Computed values

Within GGA-PBEsol, the 180° domain wall on (21-30) in wurtzite MgTe (an IDB* with a kink every 2½ cells, whose step moves those kinks) (remark: not checked against measurements) is found to have a domain wall energy per unit area of 73.8 mJ/m², a domain-wall motion barrier per unit wall area of 51.5 mJ/m² and a change in polarization across the domain wall of 87.2 μC/cm2.
Within r²SCAN, slip by 1/3[01-1-1] on (01-12) in Ga2O3 [R-3c] (between atomic planes 1.43 Å apart) (remark: not checked against measurements) is found to have a γus (normal relaxation only) of 3548 mJ/m², a fraction of the full slip at which the generalized stacking fault energy peaks, relaxed only along the normal of 0.53 and an ideal shear strength (atoms relaxed only normal to the slip plane) of 37.60 GPa.
The reaction SiMe3(NMe2) → C5H14NSi* + H* (by C-H scission; SiMe3(NMe2) = (dimethylamino)trimethylsilane) on bare Ru(10-10) (0.92 nm² cell) was studied in rev-vdW-DF2//r2SCAN+rVV10 (remark: r2SCAN+rVV10 missed its lab check on barriers; its electronic state is in doubt; r2SCAN+rVV10's magnetism here may be an artefact), where its energy barrier with respect to the adsorbed state equals 0.35 eV and its transition-state level, with the zero of energy at the separated reactants equals -1.23 eV.
The Ge–vacancy complex (GeSi–VO) in α-quartz SiO2 (charge +1, spin 1/2, about C1 symmetry, nucleus: O with 2 Si at 1.61 Å, 4.28 Å from the atom with the most spin) was studied in r2SCAN on HSE06 geometries (remark: this charge is never the stable one; in a test radical the isotropic part was over 25% off the all-electron value), where its a_iso(¹⁷O) equals -5.85 MHz and its ¹⁷O axial hyperfine parameter b with A∥ = a + 2b equals -0.75 MHz.
The reaction N2H4(g) → NH2* + NH2* (dissociative adsorption; NH2 goes to the N rest atom and NH2 to the Ga adatom) at an adatom and the nearest rest atom (bare Ga and bare N) on clean Ga-adatom GaN(000-1)-(2×2) surface (surface cell area 1.05 nm²) was studied in rev-vdW-DF2//r2SCAN+rVV10 (remark: r2SCAN+rVV10 missed its lab check on barriers), where its activation energy with respect to the adsorbed reactant equals 1.16 eV, its ΔE‡ measured from the infinitely separated reactants equals -0.46 eV and its energy barrier of the reverse step equals 2.23 eV.
Within RPBE, a lone Mo adatom on the Ti-alloyed Co(0001) surface, with Ti in 25% of top-layer sites (remark: the added element's arrangement is assumed) is found to have a distance to the closest Co atom at the energetically most favorable site of 2.24 Å, a height above the topmost atom of the clean surface at the most stable adsorption site of 1.45 Å, a Bader charge in the ground-state adsorption site of 0.14 e and a magnitude of the adatom's Hirshfeld magnetic moment (spin only) at the lowest-energy site of 0.37 Bohr magnetons.
A Ga atom (with a share of the trapped electrons; neighbours O at 1.88, 1.93 and 1.95 Å; nearest metal Zn at 2.55 Å; 1.63 Å from the defect) at an O vacancy (charge 0; the missing O was bonded to 1 In, 1 Ga and 2 Zn; nearest metals Ga at 1.6 Å, Zn at 1.8 Å, In at 2.2 Å, Zn at 2.6 Å and Ga at 3.5 Å) in low-density a-InGaZnO4 (ρ = 5.53 g/cm³) was studied in HSE06 on r2SCAN geometries (remark: such values missed their lab check; a learned potential made the glass), where its NQCC C_Q for Ga-71 equals -26.5 MHz and its quadrupolar asymmetry equals 0.68.
Within scalar-relativistic r2SCAN, a single gas-phase pair of neutral Br and Cs atoms (lowest-lying state found, central collision (b = 0), energy in the centre-of-mass frame) (remark: not checked against measurements) is found to have a r_min at 1 eV of 2.163 Å, a r_min at 3 eV of 2.071 Å, a r_min at 10 eV of 1.865 Å, a r_min at 30 eV of 1.582 Å, a r_min at 100 eV of 1.244 Å and a r_min at 300 eV of 0.949 Å.
The reaction Hf(NMe2)4 → Hf(NMe2)3* + NMe2* (Hf(NMe2)4 = tetrakis(dimethylamido)hafnium) at a full inhibitor layer of (dimethylamino)dimethyl(octyl)silane (bound by SiMe2(nOct)(NMe2) → SiC12H28N* + ½ H2; 1.3 per nm²) on clean Cu(111) surface (10 Pa gas pressure, 1.48 nm² cell) was studied in transition-state theory on r2SCAN+rVV10 (remark: not checked against measurements; an unconfirmed saddle; the inhibitors move aside, over an unknown barrier; the product can fall back, so it assumes a further step that takes 1 s; with estimated vibrations), where its log10 of net reaction events per site per second at 150 °C, disregarding competing reactions equals -23.8, its log10 of net reaction events per site per second at 250 °C, disregarding competing reactions equals -22.8 and its log10 of net reaction events per site per second at 350 °C, disregarding competing reactions equals -22.1.
Within HSE, the vacancy–H complex (V(B)–H(i)) in hexagonal BN (at the measured lattice, charge -1, spin 1/2, about C2v symmetry, nucleus: N with 2 B at 1.39 to 1.41 Å, with the most spin, mean of 2 alike) is found to have a spin-up minus spin-down p occupation in the atom's PAW sphere of 0.314 electrons.
Within RPBE//rev-vdW-DF2, the reaction 6 Pt(CH3)2(cod)(g) + 5 SiHCl3(g) → Pt6Si5(s) + 6 CH2CHCCH(g) + 12 C2H2(g) + 7 H2(g) + 12 CH3(g) + 15 HCl(g) (cod: 1,5-cyclooctadiene) (remark: this method missed its lab check, putting depositions too far uphill) is found to have a ΔEel for the reaction of 61.54 eV, a ΔrG at 200 °C, pi = 1 bar for every gas of 24.27 eV, a ΔrG at 300 °C, pi = 1 bar for every gas of 17.70 eV and a ΔrG at 400 °C, pi = 1 bar for every gas of 11.10 eV.
the [Ga(C6H6O7)(H2O)4]⁺ cation in water (octahedral, singlet, ligand bound by 1 alcohol O and 1 carboxyl O, protonated at carboxyl O ×2; ligand, in any protonation state: citrate) was studied in ωB97M-V/SMD//B3LYP-D4 with no outer waters, where its Wiberg bond order from Ga to the ligand's alcohol O equals 0.53, its WBI of the Ga–O bond to the ligand's carboxyl group equals 0.47, its lowest Ga–OH2 Wiberg bond index equals 0.36 and its greatest Ga–Ow Wiberg index among the water ligands equals 0.38.